Computed values

## beta-LiSn (I4_1/amd), (001) surface plane, 10.7 Å thick film
r2SCAN+SOC results
work function Φ: 3.8 eV

## trigonal Fe1 V2 (P-3m1), (10-10) surface plane, 14.0 Å thick film
PBEsol results
work function Φ: 4.1 eV

## cubic Hf1 Mg1 Pd1 Pt1 (F-43m), (110) surface plane, 11.4 Å thick film
HSE06 results
work function Φ: 4.1 eV

## orthorhombic Cr1 Fe2 Rh3 (Cmmm), (010) surface plane, 11.2 Å thick film
PBEsol results
remark: doubtful
work function Φ: 4.8 eV

## orthorhombic Al2 Au1 Ga1 La1 (Imm2), (100) surface plane, 6.5 Å thick film
WC results
work function Φ: 3.6 eV

## trigonal Ba2 Sr7 (P-3m1), (10-10) surface plane, 11.6 Å thick film
r2SCAN results
work function Φ: 2.4 eV

## Hf2GaN (P63/mmc), (10-10) surface, 5.5 Å film
HSE06 results
remark: doubtful
work function Φ: 4.2 eV

## tetragonal Co1 Ni4 (I4/m), (101) surface plane, 8.8 Å thick film
HSE06 results
work function Φ: 4.1 eV